Computed values

| Formula | Method | Remark | Log10 of the backward rate constant in s⁻¹ (300 °C, per site at unit coverages) |
|---|---|---|---|
| splitting of RuH₂(PF₃)₃* into RuH₂(PF₃)₂* and PF₃* on the RuAl(100) surface with aluminum as the outermost layer | harmonic transition-state theory on RPBE//rev-vdW-DF2 | an adsorbate has partly split | -12.3 |